At the r²SCAN level, Ba8Ag2AuN [P2/m] shows a V_zz(N) of -0.76 ×10²¹ V/m², an asymmetry parameter η of the N EFG tensor of 0.29, a modulus of the nitrogen nuclear quadrupole coupling e²Qq/h of 0.376 MHz and a highest zero-field quadrupole resonance frequency of the N nuclei of 0.309 MHz.
According to r²SCAN, TiRhIrIn [I-4m2] has a V_zz(Ir) of 8.17 ×10²¹ V/m², an asymmetry parameter η of the Ir EFG tensor of 0.00, a modulus of the iridium nuclear quadrupole coupling e²Qq/h of 161 MHz and a highest zero-field quadrupole resonance frequency of the Ir nuclei of 80.6 MHz.
According to r²SCAN, BaPt2Zn2 [I4/mmm] has a V_zz(Pt) of -17.9 ×10²¹ V/m² and an asymmetry parameter η of the Pt EFG tensor of 0.00.
At the r2SCAN+rVV10 level, YbAuBi [P63mc] shows a V_zz(Au) of 2.48 ×10²¹ V/m², an asymmetry parameter η of the Au EFG tensor of 0.00, a modulus of the gold nuclear quadrupole coupling e²Qq/h of 32.9 MHz and a highest zero-field quadrupole resonance frequency of the Au nuclei of 16.4 MHz.
At the r²SCAN level, La3Ir2Si4 [C2/m] shows a V_zz(Ir) of 13.0 ×10²¹ V/m², an asymmetry parameter η of the Ir EFG tensor of 0.64, a modulus of the iridium nuclear quadrupole coupling e²Qq/h of 257 MHz and a highest zero-field quadrupole resonance frequency of the Ir nuclei of 137 MHz.
At the r²SCAN level, Y2PtGa [P4/mmm] shows a V_zz(Pt) of 8.63 ×10²¹ V/m² and an asymmetry parameter η of the Pt EFG tensor of 0.00.
At the r²SCAN level, RuPt [R-3m] shows a V_zz(Pt) of 4.51 ×10²¹ V/m² and an asymmetry parameter η of the Pt EFG tensor of 0.00.
According to r²SCAN, Ca2Au5Si [I4mm] has a V_zz(Si) of 0.48 ×10²¹ V/m².
According to r²SCAN, ScNiIrZn [Pmmm] has a V_zz(Ir) of -19.7 ×10²¹ V/m², an asymmetry parameter η of the Ir EFG tensor of 0.30, a modulus of the iridium nuclear quadrupole coupling e²Qq/h of 388 MHz and a highest zero-field quadrupole resonance frequency of the Ir nuclei of 197 MHz.
According to r2SCAN+rVV10, CsAuPSeS2 [C2/m] has a V_zz(Au) of -53.4 ×10²¹ V/m² and an asymmetry parameter η of the Au EFG tensor of 0.12.
At the r²SCAN level, La8Pd5Pt [I-4] shows a V_zz(Pt) of -42.7 ×10²¹ V/m² and an asymmetry parameter η of the Pt EFG tensor of 0.00.
At the r²SCAN level, Co2Rh2IrPt2 [C2/m] shows a V_zz(Ir) of 4.60 ×10²¹ V/m², an asymmetry parameter η of the Ir EFG tensor of 0.05, a modulus of the iridium nuclear quadrupole coupling e²Qq/h of 90.8 MHz, a highest zero-field quadrupole resonance frequency of the Ir nuclei of 45.4 MHz, a V_zz(Pt) of 3.35 ×10²¹ V/m² and an asymmetry parameter η of the Pt EFG tensor of 0.45.
According to r²SCAN, Hf2ZrNi2AuZn3 [Amm2] has a V_zz(Hf) of 8.91 ×10²¹ V/m², an asymmetry parameter η of the Hf EFG tensor of 0.00, a modulus of the hafnium nuclear quadrupole coupling e²Qq/h of 726 MHz and a highest zero-field quadrupole resonance frequency of the Hf nuclei of 156 MHz.
According to r²SCAN, FePt2Cu2 [C2/m] has a V_zz(Pt) of -7.00 ×10²¹ V/m² and an asymmetry parameter η of the Pt EFG tensor of 0.42.
According to r²SCAN, FeCo3Ir4 [I4/mmm] has a V_zz(Fe) of -1.37 ×10²¹ V/m², a V_zz(Ir) of 12.1 ×10²¹ V/m², an asymmetry parameter η of the Ir EFG tensor of 0.02, a modulus of the iridium nuclear quadrupole coupling e²Qq/h of 238 MHz and a highest zero-field quadrupole resonance frequency of the Ir nuclei of 119 MHz.
According to r2SCAN+rVV10, YAuSe2 [Pmn21] has a V_zz(Au) of -42.3 ×10²¹ V/m², an asymmetry parameter η of the Au EFG tensor of 0.07, a modulus of the gold nuclear quadrupole coupling e²Qq/h of 559 MHz and a highest zero-field quadrupole resonance frequency of the Au nuclei of 280 MHz.